Within r²SCAN, tetragonal BrCs$_2$I$_5$Si in I4mm is found to have an average electron effective mass of 0.35 m₀.
Within r²SCAN, orthorhombic GeN$_2$Sn in Ima2 is found to have an average electron effective mass of 0.27 m₀.